Simulation summary

When Ba2TiSnO6 (P4/mmm) is calculated with HSE06, the calculated bandgap energy is 3.34 eV.

When ScInN2 (P4/mmm, tetragonal) is calculated with GW (G₀W₀@PBE), the calculated bandgap energy is 1.17 eV.

When V2W2SSe7 (P3m1) is calculated with r²SCAN+D3(BJ)-ATM, the calculated bandgap energy is 0.00 eV.

When Sr2RuSnO6 (P4/mbm) is calculated with HSE06, the calculated bandgap energy is 0.00 eV.